DFT results

r²SCAN+D4 run on tetragonal Te4I4Br4 in I-4 finished: volumetric mass density = 4.39 g/cm3, decomposition energy (negative if stable) = 67 meV/atom
r2SCAN meta-GGA run on AgHgGaSe3 in C2221 finished: volumetric mass density = 6.55 g/cm3, decomposition energy (negative if stable) = 3 meV/atom, crystal binding energy relative to isolated atoms = 2.74 eV per atom
GGA-PBEsol run on rutile TiO2 in P42/mnm finished: volumetric mass density = 4.28 g/cm3; vs measured: density = 4.2 g/cm³ (rutile, specific gravity)
r2SCAN meta-GGA run on Pm3AgSnS7 in P63 finished: volumetric mass density = 5.38 g/cm3, decomposition energy (negative if stable) = -2 meV/atom
GGA-PBE run on Ba2ScSbO6 in Fm-3m finished: volumetric mass density = 6.26 g/cm3, decomposition energy (negative if stable) = -101 meV/atom, crystal binding energy relative to isolated atoms = 5.58 eV per atom; vs measured: Ba2ScSbO6 (tetragonal): density = 6.54 g/cm³
r2SCAN meta-GGA run on rhombohedral LiNaTe2O6 in R3 finished: volumetric mass density = 5.05 g/cm3, decomposition energy (negative if stable) = 106 meV/atom, crystal binding energy relative to isolated atoms = 3.78 eV per atom
r²SCAN+D4 run on monoclinic AlGeTe3 in C2/m finished: volumetric mass density = 5.31 g/cm3, decomposition energy (negative if stable) = -1 meV/atom
r2SCAN meta-GGA run on hexagonal MoV3P4 in P-6m2 finished: volumetric mass density = 5.61 g/cm3, decomposition energy (negative if stable) = 27 meV/atom, crystal binding energy relative to isolated atoms = 4.99 eV per atom, total density of states (TDOS) at EF = 0.46 per eV per atom